DFT results

| compound | system | functional | result |
|---|---|---|---|
| the reactant complex of the gas-phase ligand exchange Ti(CH3)2Cp2 + AlH3 → TiH(CH3)2Cp + AlH2Cp | singlet | ωB97X-D3(BJ) | scissile Ti–C bond distance 2.34 Å; Mayer bond index of the Ti-C bond that the reaction cleaves 2.19; scissile Al–H bond distance 1.60 Å; Mayer bond index of the Al-H bond that the reaction cleaves 0.85; separation of the titanium and hydrogen atoms between which the reaction forms a bond 3.22 Å; Ti-H MBO (bond formed on reaction) 0.10 |
| transition state of the gas-phase protolysis Ti(CH3)2Cp2 + HCl → Ti(CH3)Cp2Cl + CH4 | singlet pathway | ωB97X-D3(BJ) | r_Ti–C (breaking bond) 2.24 Å; Mayer bond index of the breaking Ti···C bond 0.81; r_H–Cl (breaking bond) 1.55 Å; Mayer bond index of the breaking H···Cl bond 0.55; forming Ti–Cl bond length 3.65 Å; Ti–Cl Mayer bond order (forming bond) 0.15 |
| gaseous TiPh(OMe)3⁻ | doublet, anion of: trimethoxo(phenyl)titanium | ωB97X-D3(BJ) | distance from central Ti to ligand C 2.166 Å; shortest central atom–ligand distance d(Ti–O) 1.889 Å; longest Ti–O distance from the central atom to a ligand 1.915 Å; smallest C–Ti–O valence angle 103 deg; maximum C-Ti-O angle 107 deg; smallest oxygen–titanium–oxygen angle 107 deg |